Calculated properties

crystal, space group, functional, result
BaPd3Sn, Imma, DFT-r2SCAN, barium electric field gradient (Vzz) 3.38 ×10²¹ V/m²; ηQ(Ba) 0.10; magnitude of e²qQ/h at the Ba site 19.3 MHz; highest Ba NQR frequency 9.66 MHz; tin electric field gradient (Vzz) -18.3 ×10²¹ V/m²; ηQ(Sn) 0.20
Na₂Zn₂O₃, "P2₁/c, No. 14", DFT-r2SCAN, sodium electric field gradient (Vzz) 1.96 ×10²¹ V/m²; ηQ(Na) 0.30; magnitude of e²qQ/h at the Na site 4.93 MHz; highest Na NQR frequency 2.50 MHz; zinc electric field gradient (Vzz) 5.27 ×10²¹ V/m²; ηQ(Zn) 0.39